DFT results

Task: estimate the LDA result for the (101) CaTaGe surface [P4/nmm, No. 129] (10.8 Å film).
Answer: electron work function 2.8 eV

Q: What does HSE06 give for a thin (10-11)-oriented layer of PtAg2 (about 11 Å thick ({511} on the underlying cubic axes), with Pd for the outermost Ag)?
A: The electron work function is 5.0 eV.

Task: estimate the LDA result for the (100) ZrCoCu2 surface [I4/mmm, No. 139] (5.4 Å film).
Answer: electron work function 4.1 eV

Q: What does r2SCAN give for the (010) Sc3Zn4Al2 surface [C2/m, No. 12] (6.5 Å film)?
A: The electron work function is 4.1 eV.

Q: What does r2SCAN give for the (010) Pt5Cu7 surface [C2/m, No. 12] (4.0 Å film)?
A: The electron work function is 4.8 eV.

Task: estimate the PBEsol result for a thin (101)-oriented layer of HfTiSi (about 10 Å thick (on the ordered crystal's own axes), with Zr for the outermost Ti).
Answer: electron work function 3.2 eV

Q: What does PBEsol give for a thin (110)-oriented layer of NbWMo (about 8 Å thick ({10-10} on the underlying hexagonal axes))?
A: The electron work function is 4.1 eV.

Task: estimate the r2SCAN result for a thin (100)-oriented layer of SrCuZnGe2 (about 9 Å thick (on the ordered crystal's own axes), with Ag for the outermost Zn).
Answer: electron work function 3.8 eV

Q: What does WC give for the (101) CrIr surface [P4/mmm, No. 123] (4.3 Å film)?
A: The electron work function is 5.1 eV.

Task: estimate the LDA result for the (100) LaGa3Al surface [I4mm, No. 107] (9.0 Å film).
Answer: electron work function 4.0 eV

Task: estimate the HISS+SOC result for the (100) ZrTiZnGa surface [I-4m2, No. 119] (6.2 Å film).
Answer: electron work function 3.8 eV

Task: estimate the PBEsol result for the (11-20) Sc2SbTe surface [P63/mmc, No. 194] (10.2 Å film).
Answer: electron work function 3.9 eV

Task: estimate the PBEsol result for the (001) facet of protactinium tetrachloride (PaCl4) [I41/amd, No. 141] (13.1 Å film) (remark: doubtful).
Answer: electron work function 4.5 eV

Q: What does SG4 give for the (10-10) Y2Rh3Si surface [P63/mmc, No. 194] (9.5 Å film)?
A: The electron work function is 3.1 eV.

Q: What does PBEsol give for the (100) Ta2PtPd4 surface [C2/m, No. 12] (13.3 Å film)?
A: The electron work function is 4.6 eV.

Task: estimate the HSE03 result for the (001) surface of NiAuSn2 [Pmmn] (9.0 Å film).
Answer: electron work function 4.5 eV